{"compound": "hexagonal La2O3", "space_group": "P-3m1", "system": "N on O's site next to N on O's site, charge +3, spin 1/2, on the O site with 4 La at a mean 2.39 Å and the O site with 4 La at a mean 2.39 Å, about Ci symmetry, nucleus: La with 6 O at 2.35 to 3.04 Å and 2 N at 2.58 to 2.61 Å, 2.58 Å from the atom with the most spin, mean of 2 alike", "method": "PBEsol on HSE06 geometries", "remark": "the isotropic part lacks core polarization", "isotropic ¹³⁹La hyperfine coupling a [MHz]": -30.0, "axial ¹³⁹La hyperfine coupling b (A∥ = a + 2b) [MHz]": 8.76}